| compound | symmetry | case | method | remark | result | experimental value |
|---|---|---|---|---|---|---|
| (001) rock-salt magnesia surface | - | t$_{film}$ = 17.0 Å | DFT-r2SCAN | - | electron affinity χ 1.22 eV | MgO (rocksalt, Fm-3m): electron affinity 0.85 eV (300 K) |
| rhombohedral SnCSi$_6$ | R3m | - | DFT-PBEsol | - | density of states within about 0.4 eV of the Fermi energy 0.155 states/eV per atom | - |
| orthorhombic ordered Sn$_{0.5}$Ge$_{0.25}$Si$_{0.25}$O$_2$ | Cmm2 | substitutional Sb on the Sn site (site 2 of 2), 1 out of 4 | PBE+D3(BJ) | doubtful: it includes the strain energy of another functional's geometry | substitutional energy 1.94 eV | - |
| orthorhombic ordered Ge$_{0.25}$Si$_{0.75}$O$_2$ | Cmmm | - | revPBE+D3(BJ) | - | calculated max. energy gap near E$_F$ 3.964 eV; calculated energy separation between the highest filled and lowest empty states 3.964 eV | - |
| rhombohedral sodium bismuth disulfide (NaBiS$_2$) | R-3m | - | DFT-PBEsol | - | V/N 23.4 Å³/atom | - |
| (101) tetragonal LaRu$_2$P$_2$ surface | I4/mmm | t$_{film}$ = 7.5 Å | DFT-r2SCAN | doubtful: it includes the strain energy of another functional's geometry | γ$_{surf}$ 1.56 J/m^2 | - |
| matlockite-type SrFCl | P4/nmm | (100) surface, 6.2 Å film | r²SCAN+D3(BJ)-ATM+SOC | doubtful: it includes the strain energy of another functional's geometry | γ$_{surf}$ 0.72 J/m^2 | - |
| luzonite-type In$_{0.25}$Ga$_{0.75}$P | - | - | PBEsol+D3 | - | shear modulus (VRH average) 44.02 GPa; E$_{VRH}$ 112.5 GPa; ΔE$_{mix}$ vs. F-43m InP and F-43m GaP 14.88 meV atom⁻¹; ν$_{VRH}$ 0.278; Vickers hardness (empirical model) 6.647 GPa; isotropic aggregate V$_P$ 5.737 km/s | - |
| hexagonal WTaTe$_4$ | P-6m2 | neutral vacant W site, cell size N$_{atoms}$ = 24 | rev-vdW-DF2 | - | density of states within about 0.4 eV of the Fermi energy 0.689 states/eV per atom | - |
| Pt3Cd | Pm-3m | (111) surface, 4.6 Å film | PET-OMat-S (machine-learned potential) | - | γ$_{surf}$ 1.17 J/m^2 | - |
| orthorhombic B$_3$P$_2$N | Cmc2$_1$ | - | DFT-PBEsol | - | electron effective mass m* 0.36 mₑ | - |
| monoclinic Ru$_3$IrO$_8$ | C2/m | neutral vacant Ru site (site 2 of 2), cell size N$_{atoms}$ = 24 | DFT-PBE | - | density of states within about 0.4 eV of the Fermi energy 0.620 states/eV per atom | - |
| (11-20) rhombohedral ordered KCl$_{0.5}$Br$_{0.5}$ surface | R-3m | t$_{film}$ = 4.5 Å | DFT-PBEsol | - | γ$_{surf}$ 0.22 J/m^2 | - |
| ZrSnS4 | - | (110) film, about 8 Å thick ({100} on the underlying cubic axes), with Se for the outermost S | HSE06@PBE | - | electron affinity χ 4.94 eV | - |
| orthorhombic barium monosilicide (BaSi) | Cmcm | - | DFT-PBE | - | density of states within about 0.2 eV of the Fermi energy 0.306 states/eV per atom | - |
| orthorhombic Lu$_2$CoRu$_5$B$_4$ | Cmmm | - | MACE-MPA-0 (machine-learned potential) | - | compression modulus 207 GPa | - |